{"formula": "Y2PtSi3", "sg": "P6/mmm", "case": "Cu substituting for Pt, 1 in 4", "xc": "r2SCAN", "density of states within about 0.4 eV of the Fermi level [states/eV per atom]": 0.315}
{"formula": "Cu3Pt5", "sg": "P1", "case": "neutral vacant Pt site (site 4 of 5), 24-atom supercell", "xc": "HSE12", "density of states within about 0.4 eV of the Fermi level [states/eV per atom]": 0.475}
{"formula": "Ge4O12TiZr", "sg": "C2", "case": "neutral Li interstitial, 36-atom supercell, elemental reference states", "xc": "vdW-DF", "remark": "doubtful: it includes the strain energy of another functional's geometry", "formation energy [eV]": -1.84}
{"formula": "Nb5Ta8", "sg": "P-1", "xc": "HSE06", "density of states within about 0.4 eV of the Fermi level [states/eV per atom]": 1.071}
{"formula": "KNaPdS2", "sg": "Cmc21", "case": "(010) surface, 22.0 Å film", "xc": "PBEsol", "surface energy [J/m²]": 0.53}
{"formula": "PtY3", "sg": "Pnma", "case": "(100) surface plane, 3.5 Å slab", "xc": "PBEsol", "surface energy [J/m²]": 1.25}
{"formula": "eta2-AlCu", "xc": "revTPSS", "density of states within about 0.4 eV of the Fermi level [states/eV per atom]": 0.208}
{"formula": "CdO4Rb2Zn2", "sg": "C2/m", "case": "(110) surface plane, 13.1 Å slab", "xc": "r2SCAN", "ionization potential [eV]": 4.14}
{"formula": "Cr2O8ScY", "sg": "I-4m2", "xc": "PBEsol", "net magnetic moment [μB per atom]": 0.17}
{"formula": "CuPt2Zn", "sg": "R-3m", "case": "neutral vacant Zn site, 36-atom supercell", "xc": "WC", "density of states within about 0.4 eV of the Fermi level [states/eV per atom]": 0.467}
{"formula": "F2NiPt", "sg": "R-3m", "xc": "PET-OMat-S (machine-learned potential)", "elastic constant C44 [GPa]": 2.19, "Poisson's ratio (Hill average)": 0.284}
{"formula": "CI2Y2", "sg": "P-3m1", "case": "2D sheet, 3L", "xc": "r2SCAN+rVV10", "ionization potential [eV]": 5.33}
{"formula": "MgCdZn6Se8", "sg": "P-4m2", "case": "neutral Se vacancy (next to 1 Cd and 3 Zn), 32-atom cell", "xc": "vdW-DF2", "theoretical widest gap near the Fermi level [eV]": 1.688, "theoretical gap between filled and empty levels [eV]": 1.688}
{"formula": "tetragonal scheelite BiVO4", "sg": "I41/a", "case": "Nb substituting for V, 1 in 4", "xc": "r2SCAN", "lattice constant a [Å]": 5.193, "lattice constant c [Å]": 11.52, "mean distance from the doped site to its 4 nearest neighbours [Å]": 1.866, "change in volume per atom [%]": 1.908}
{"formula": "In4Pt", "sg": "P4/nbm", "xc": "r2SCAN", "remark": "doubtful", "density of states within about 0.2 eV of the Fermi level [states/eV per atom]": 0.364}
{"formula": "HfSnGe2O8", "sg": "C2/m", "case": "neutral O vacancy (next to 2 Ge and 1 Sn), 36-atom cell", "xc": "DD-RSH-CAM", "theoretical widest gap near the Fermi level [eV]": 4.222, "theoretical gap between filled and empty levels [eV]": 4.222}